Computed values

| Formula | Space group | Case | Functional | Remark | Density of electronic states g(E) within roughly 0.4 eV on either side of the Fermi level [states/eV per atom] |
|---|---|---|---|---|---|
| trigonal NbW3Se6Te2 | P3m1 | - | r²SCAN+rVV10 | - | 0.242 |
| tetragonal Ti8CO4 | P-4m2 | H-for-O substitution (H_O) (site 2 of 3), substitution level 1/8 | PBEsol | doubtful: the average over energy may be far from the value at the Fermi level itself, and can even change the other way | 0.654 |